compound	space group	functional	result	measured
Tl2HgSb2Te5	R3m	r²SCAN+rVV10	E_f -0.20 eV/atom	-
Li6Co3I14	P-1	r²SCAN+rVV10	E_f -0.77 eV/atom	-
Sr2N	P-3m1	r²SCAN+rVV10	D_calc 3.57 g cm⁻³; E_hull (compound itself excluded from the hull) -91 meV/atom; cohesive energy of the solid 3.62 eV/atom; density of states at the Fermi level 0.28 per eV per atom	Sr2N (R-3m): density = 3.547 g/cm³ (X-ray)
PbGeO3 (lead metagermanate)	R-3	r2SCAN meta-GGA	D_calc 6.76 g cm⁻³; E_hull (compound itself excluded from the hull) -19 meV/atom; cohesive energy of the solid 4.69 eV/atom	PbGeO3 (phase not stated): density = 6.54 g/cm³ (single crystal)
Na2BeAs2	P-421m	HSEsol	calculated smallest valence-to-conduction band separation at the same k-point 1.36 eV; D_calc 3.64 g cm⁻³	-
K2SnBi2	Ibam	DFT (PBE)	cell volume per atom 44.1 Å3/atom	-
HfNbIr2Si2	P21/m	r2SCAN meta-GGA	D_calc 12.92 g cm⁻³; E_hull (compound itself excluded from the hull) -2 meV/atom; cohesive energy of the solid 7.11 eV/atom; density of states at the Fermi level 0.47 per eV per atom	-
Cs2NaUBr6	Fm-3m	r²SCAN+rVV10	D_calc 4.49 g cm⁻³; cohesive energy of the solid 3.67 eV/atom	-